monoclinic ZnNi2GeO5 (space group #5) by r2SCAN+U => density 6.14 g/cm³, energy above competing phases 43 meV/atom
rutile hafnium dioxide (space group #136) by r2SCAN+U => net magnetic moment 0.00 μB per atom
YNbO3 (space group Pma2) by r²SCAN => formation energy -3.31 eV per atom
cubic Na4SiTe4 (space group #215) by SCAN => net magnetic moment 0.00 μB per atom
Ti3RuGa2Ge3 (space group P1) by r²SCAN => net magnetic moment 0.00 μB per atom
tetragonal NbZn (space group #123) by r²SCAN => net magnetic moment 0.00 μB per atom
InNbF8 (space group C2/c) by r2SCAN+rVV10 => theoretical least direct gap 4.98 eV
trigonal Ir2Si3 (space group #164) by r²SCAN => net magnetic moment 0.00 μB per atom
LiSi2N3 (space group P61) by G0W0 from r2SCAN => theoretical least direct gap by G0W0 with spin-orbit coupling 6.48 eV, theoretical excess of the least direct gap over the band gap by G0W0 with spin-orbit coupling 0.00 eV
tetragonal ZrMn2CoIr4Ga2 (space group #123) by r²SCAN => formation energy -0.52 eV per atom
orthorhombic boron subarsenide (space group #53) by r2SCAN+rVV10 => formation energy -0.04 eV per atom
orthorhombic TaNiB (space group #59), (151) surface plane, spin polarisation off by r²SCAN => work function 4.62 eV
cubic LiSc4AlSe8 (space group #216) by G0W0 with spin-orbit coupling => theoretical band gap 1.95 eV
cubic LaCuO3 by r²SCAN => mass that the first step gives off as O2 2.1 %
monoclinic Mo2O2BrCl5 (space group #7) by r2SCAN+U+rVV10 => formation energy -1.22 eV per atom
tetragonal ScIrH3 (space group #127) by r²SCAN => mass that it can give off as H2 1.26 %